Ga7P3As4 in No. 160, neutral V_As defect (site 2 of 4), periodic cell with 42 atoms | HSE12s (remark: doubtful) | total magnetization of the cell 0.500 μ_B | maximum spin magnetic moment on a single atom 0.053 μ_B
Ca4AsS2Cl in No. 139, Si_As defect, substituted fraction x = 1/4 | r2SCAN+D3(BJ) | total magnetization of the cell 1 μ_B | maximum spin magnetic moment on a single atom 0.440 μ_B
NbCl2BrI in No. 71, neutral Cu_i defect, periodic cell with 30 atoms | r2SCAN+D3(BJ) | total magnetization of the cell 1 μ_B | maximum spin magnetic moment on a single atom 0.239 μ_B
CsVP2S7 in C2, Ge substituting for P, 1 in 6 | r2SCAN+D3(BJ) | total magnetization of the cell 5 μ_B | maximum spin magnetic moment on a single atom 1.792 μ_B
InAl3Te4 in P63mc, As substituting for Te (site 1 of 4), 1 in 24 | rVV10 (remark: doubtful: the moment doesn't fit the electron count, so bands are partly filled on this k-mesh) | total magnetization of the cell 0.556 μ_B | maximum spin magnetic moment on a single atom 0.067 μ_B
Ba2LaRuO6 in No. 2, S_O defect (site 1 of 3), substituted fraction x = 1/24 | DFT (r2SCAN) (remark: not the ground state) | total magnetization of the cell 12 μ_B | maximum spin magnetic moment on a single atom 1.792 μ_B
In2GaAl3P6 in P3m1, neutral In vacancy (site 2 of 2), 36-atom cell | DFT (r2SCAN) (remark: doubtful) | total magnetization of the cell 1.025 μ_B
Y2CBr2 in No. 166, As_C defect, substituted fraction x = 1/7 | DFT (LDA) (remark: doubtful) | total magnetization of the cell 0.000 μ_B | maximum spin magnetic moment on a single atom 0.000 μ_B